DFT results

According to r²SCAN, neutral C on the Si site (C_{Si}) (next to 1 C) in Si7C in P-43m, cubic (32-atom simulation cell) has a density of states within about 0.4 eV of the Fermi energy of 0.066 states/eV per atom.
At the r2SCAN+D3(BJ) level, neutral Te on the In site (Te_{In}) in InSbTe3 in R3m, rhombohedral (35-atom simulation cell) (remark: doubtful) shows a density of states within about 0.4 eV of the Fermi energy of 0.233 states/eV per atom.
According to PBE+D3(BJ), a Cl atom occupying a Te lattice site (Cl_{Te}) in NbInSe2Te2 in P2/m, monoclinic (site fraction 1/8) has a density of states within about 0.4 eV of the Fermi energy of 0.419 states/eV per atom.
At the LDA (VWN) level, a Cd atom occupying an Ag lattice site (Cd_{Ag}) (next to 10 Ag and 2 Cu) in AlCu3Ag4 in Pmm2, orthorhombic (x_Cd = 25%) shows a density of states within about 0.4 eV of the Fermi energy of 0.309 states/eV per atom.
At the PW91 level, Pt2Si3 in P63/mmc shows a density of states within about 0.4 eV of the Fermi energy of 0.296 states/eV per atom.
At the GGA-PBE level, an In atom occupying an Al lattice site (In_{Al}) in 211 MAX phase AlV2C (site fraction 1/8) shows a density of states within about 0.4 eV of the Fermi energy of 0.596 states/eV per atom.
According to r²SCAN, a neutral Nb vacancy in NbW3 in P4/mmm (32-atom cell) has a density of states within about 0.4 eV of the Fermi energy of 0.533 states/eV per atom.
According to r2SCAN+rVV10, a Pb atom occupying a Mo lattice site (Pb_{Mo}) in Al6MoTi in C2/m, monoclinic (site fraction 1/6) has a density of states within about 0.4 eV of the Fermi energy of 0.328 states/eV per atom.
According to r2SCAN+D3(BJ)-ATM, a neutral La interstitial in La2MgIn9 in P-3m1 (36-atom cell) has a density of states within about 0.4 eV of the Fermi energy of 0.482 states/eV per atom.
According to GGA-PBE, an Au atom occupying a Pt lattice site (Au_{Pt}) (site 2 of 3) in Al6NiPt3 in P3m1, trigonal (site fraction 1/9) has a density of states within about 0.4 eV of the Fermi energy of 0.209 states/eV per atom.
At the GGA-PBE level, a neutral Ta-on-Ru antisite in TiTaRu2 in P4/mmm (32-atom cell) (remark: doubtful) shows a density of states within about 0.4 eV of the Fermi energy of 0.595 states/eV per atom.
According to PBE+D3(BJ), a neutral Ti-on-Mo antisite in TiMoS2Se2 in P3m1 (24-atom cell) has a density of states within about 0.4 eV of the Fermi energy of 0.505 states/eV per atom.
According to r2SCAN+D4, the neutral N interstitial (N_{i}) in dhcp Al (48-atom simulation cell) has a density of states within about 0.4 eV of the Fermi energy of 0.330 states/eV per atom.
At the LDA level, a Ga atom occupying a Sn lattice site (Ga_{Sn}) (next to 4 Ge) in Sn2SiGe3 in P3m1, trigonal (site fraction 1/8) shows a density of states within about 0.4 eV of the Fermi energy of 0.133 states/eV per atom.
At the GGA-PBE level, neutral Ir on the Ge site (Ir_{Ge}) (4-fold site) in IrLaGe3 in I4mm, tetragonal (25-atom simulation cell) shows a density of states within about 0.4 eV of the Fermi energy of 0.358 states/eV per atom.
At the optB88-vdW level, Mo3TaS6Se2 in Imm2, orthorhombic (remark: doubtful) shows a density of states within about 0.4 eV of the Fermi energy of 0.242 states/eV per atom.
According to WC, Ca2Mg3In in R-3m has a density of states within about 0.4 eV of the Fermi energy of 0.604 states/eV per atom.
At the GGA-PBEsol level, a Bi atom occupying a Sn lattice site (Bi_{Sn}) (next to 4 Si) in SnGeSi in P3m1, trigonal (site fraction 1/8) shows a density of states within about 0.4 eV of the Fermi energy of 0.204 states/eV per atom.
At the GGA-PBEsol level, Li substituting for Cu in θ-Al2Cu in I4/mcm (1 in 8) shows a density of states within about 0.4 eV of the Fermi energy of 0.344 states/eV per atom.
At the GGA-PBE level, a Ga atom occupying a Pt lattice site (Ga_{Pt}) (next to 6 Cu and 6 Pt) in Cu3Pt2Ir in P3m1, trigonal (x_Ga = 25%) shows a density of states within about 0.4 eV of the Fermi energy of 0.762 states/eV per atom and a spin polarisation near the Fermi level of -1.97 %.
At the r²SCAN level, a neutral Tl vacancy in Ni2TlS2 in I4/mmm (25-atom cell) shows a density of states within about 0.4 eV of the Fermi energy of 0.942 states/eV per atom.
According to optB86b-vdW, W substituting for Hf (site 1 of 3) in Hf3P2 in Pnma (1 in 24) has a density of states within about 0.4 eV of the Fermi energy of 0.461 states/eV per atom.
At the r²SCAN level, C14 TaCo2 in P63/mmc shows a density of states within about 0.4 eV of the Fermi energy of 1.341 states/eV per atom.
According to r2SCAN+D3(BJ), a neutral Si-on-Pt antisite (site 4 of 4) in Pt4GeSi3 in Pm (32-atom cell) has a density of states within about 0.4 eV of the Fermi energy of 0.277 states/eV per atom.
At the r2SCAN+SOC level, neutral W on the Mo site (W_{Mo}) in MoW2 in P-3m1, trigonal (27-atom simulation cell) shows a density of states within about 0.4 eV of the Fermi energy of 0.448 states/eV per atom.
According to PW91, RuNb3N4 in P3m1, trigonal (ε_biaxial = -0.75%, strain plane (0001)) has a density of states within about 0.4 eV of the Fermi energy of 0.479 states/eV per atom.
At the GGA-PBEsol level, a N atom occupying a B lattice site (N_{B}) in ThB2C in R-3m, rhombohedral (site fraction 1/12) shows a density of states within about 0.4 eV of the Fermi energy of 0.305 states/eV per atom.
At the GGA-PBEsol level, the neutral P vacancy (V_{P}) in InB2P2As in I-4m2, tetragonal (30-atom simulation cell) shows a density of states within about 0.4 eV of the Fermi energy of 0.185 states/eV per atom.
According to revPBE, In3Ta in Fm-3m, cubic has a density of states within about 0.4 eV of the Fermi energy of 1.204 states/eV per atom.
At the WC level, Si5C3 in P3m1, trigonal shows a density of states within about 0.4 eV of the Fermi energy of 0.179 states/eV per atom.
According to GGA-PBEsol, a Mo atom occupying a W lattice site (Mo_{W}) in W2TiCN2 in P-6m2, hexagonal (site fraction 1/8) has a density of states within about 0.4 eV of the Fermi energy of 0.250 states/eV per atom.
According to GGA-PBEsol, I substituting for Se in a sheet of SnSeTe (8.33% I) has a density of states within about 0.4 eV of the Fermi energy of 0.338 states/eV per atom.